First-principles data

* AuNSr₂ [R-3m, rhombohedral], (11-20) face, d_slab = 5.7 Å: HSE06 hybrid DFT calculated band gap 0.2 eV
* Ba₅O₁₄V₅ [P-3m1, trigonal], substitutional Br on the vanadium site (Br_V) (site 1 of 3), 1/5 substitution: DFT (PBEsol) density of states within about 0.4 eV of the Fermi level 0.389 states/eV per atom, spin polarisation near the Fermi level 33.24 %, net spin moment of the cell 0.994 μB, largest spin moment on one atom 0.229 μB
* Nb₅PtRu₆ [Immm, orthorhombic], (0 0 1) face, d_slab = 19.0 Å: r2SCAN+SOC work function 4.6 eV
* Ir₄Mn [I4/m, tetragonal], (0 0 1) face, d_slab = 5.7 Å: r2SCAN meta-GGA (remark: not the ground state) work function 5.2 eV
* Au₄Cu₅Zn [C2/m, monoclinic], (1 1 0) face, d_slab = 11.2 Å: HSEsol (remark: doubtful: it includes the strain energy of another functional's geometry) surface energy 1.5 J/m²
* beta-Sr2SiO4 [P21/c], Rh substituting for Sr (17-fold site), 1 in 8: TPSS net spin moment of the cell 3 μB, largest spin moment on one atom 2.231 μB
* CaCuIrLa [Amm2, orthorhombic], (0 1 0) face, d_slab = 10.1 Å: r2SCAN meta-GGA calculated band gap 0.0 eV
* C₆Lu₅Sc₃ [P1, triclinic]: AM05 (remark: doubtful: the result may have an error that comes from the set-up or the analysis) mean electron mass 0.27 electron masses